We ran r2SCAN on hexagonal WN in P-6m2 (biaxial ε∥ = +0.8%, (0001) plane) and found that its electronic density of states near the Fermi level (within about 0.2 eV) is 0.500 states/eV per atom and its mean magnitude of the group velocity on the Fermi surface is 7.107 10⁵ m/s.

When GeSi8C3 in Cm (uniaxial [001] strain of +2%) is calculated with LAK, the electronic density of states near the Fermi level (within about 0.4 eV) is 0.102 states/eV per atom.

When a two-dimensional structure of ordered SnS0.5Te0.5 (+2% in-plane biaxial strain) is calculated with PBE, the total energy per atom referenced to zero strain is 7.247 meV/atom and the average in-plane stress (tensile positive) is 1.163 N/m.

We ran PBEsol on In3P2As in Pmm2 (biaxial ε∥ = -2%, (001) plane) and found that its calculated Eg is 0.2 eV.

When ordered In0.5Sc0.125Al0.375N in Cm is calculated with PBE, the harmonic mean of the directional hole effective masses is 0.496 m_0.

When AgScO2 in P3m1 is calculated with r2SCAN, the formation energy from the elements is -2.1 eV atom⁻¹.

When ZnSnCSe in I2_12_12_1 (under uniaxial strain of +1.5% in the [010] direction, other dimensions fixed) is calculated with PBEsol+U, the total energy per atom referenced to zero strain is 1.593 meV/atom and the axial stress under uniaxial loading (tensile positive) is 1.849 GPa.

When ScNi6AsP3 in P-6m2 (-1.2% uniaxial strain along [0001]) is calculated with r2SCAN, the electronic density of states near the Fermi level (within about 0.4 eV) is 0.516 states/eV per atom.